Calculated properties

With r²SCAN on HSE06 geometries, we obtain for a pair made of a germanium-for-aluminum substitution and a vacant oxygen site in corundum (Al2O3) (charge 0, spin 1/2, about C1 symmetry, nucleus: O with 4 Al at 1.85 to 1.97 Å, 3.91 Å from the atom with the most spin) a quadrupole coupling eQVzz/h of ¹⁷O of 2.52 MHz and a net spin on the atom (in its Voronoi cell) of 0.041 electrons.
With rev-vdW-DF2, we obtain for an adsorbed acac layer on Al/Sc-terminated Al3Sc(111) (1.16 nm² cell, acac: acetylacetonate) (remark: the surface itself rearranges; at best metastable in rev-vdW-DF2; a forced packing, past saturation) a work function (4.3 per nm²) of 2.54 eV and a mean Bader charge per adsorbate (4.3 per nm²) of -1.69 e.
Calculations on the gas-phase dissociative ionization e⁻ + Al(O2CH) → Al⁺ + O2CH + 2 e⁻ with PBE0-D3(BJ)//ωB97X-D3(BJ) (remark: not checked against measurements) yield a thermochemical threshold energy at 0 K of 11.24 eV.
Calculations on the gas-phase dissociative ionization e⁻ + Sb(OMe)2 → Sb(OMe)⁺ + OCH3 + 2 e⁻ with B2GP-PLYP-D3(BJ)//ωB97X-D3(BJ) (remark: not checked against measurements) yield a thermochemical threshold energy at 0 K of 10.51 eV.
Calculations on a Zn atom (neighbours O at 1.93, 1.94 and 2.04 Å; nearest metal Zn at 2.71 Å; 1.97 Å from the defect) at an O vacancy (charge +1; the missing O was bonded to 4 Zn; nearest metals Zn at 1.8 Å, Zn at 2.0 Å, Zn at 2.2 Å, Zn at 2.7 Å and Zn at 3.6 Å) in amorphous Ga-Zn oxide (Ga:Zn = 1:5) with HSE06 on r²SCAN geometries (remark: a learned potential made the glass; this form is never the stable one in HSE06) yield a net s spin on the atom (in its PAW sphere) of 0.045 electrons, a net p spin on the atom (in its PAW sphere) of 0.051 electrons and a net d spin on the atom (in its PAW sphere) of 0.008 electrons.
With HSE06 hybrid DFT, we obtain for wz-AlN:Li,Ta with 4.17% Li and 4.17% Ta as percentages of all cation sites (zero pressure, one Al44Li2Ta2N48 SQS) a longitudinal sound speed along c at open circuit of 9.89 km/s.
With r2SCAN meta-GGA, we obtain for an O atom (bonded to 2 In and 2 Zn; 3.80 Å from the defect) at an O vacancy (charge 0; the missing O was bonded to 4 In; nearest metals In at 1.7 Å, In at 1.9 Å, In at 2.4 Å, In at 2.7 Å and In at 3.6 Å) in amorphous phase of In-Ga-Zn-O with 2:1:1 cation stoichiometry (remark: not checked against measurements; a learned potential made the glass; with the core hole its sign may differ) an initial-state O 1s binding-energy shift (relative to its element's mean in the defect-free film) of 0.23 eV and an initial-state O 1s binding-energy shift (relative to the same atom without the defect) of 0.03 eV.
Calculations on gaseous MoCpH (name: (cyclopentadienyl)hydridomolybdenum) with binary-encounter-Bethe (BEB) theory on Hartree-Fock orbitals with an ωB97M-V threshold (remark: not checked against measurements; Hartree-Fock's electronic state may differ from DFT's; a ground state's spin is unsure) yield a total electron-impact ionization cross section at 8 eV of 0.195 Å², a total electron-impact ionization cross section at 10 eV of 0.768 Å², a total electron-impact ionization cross section at 12 eV of 2.11 Å², a total electron-impact ionization cross section at 15 eV of 4.10 Å², a total electron-impact ionization cross section at 20 eV of 7.58 Å² and a total electron-impact ionization cross section at 30 eV of 12.4 Å².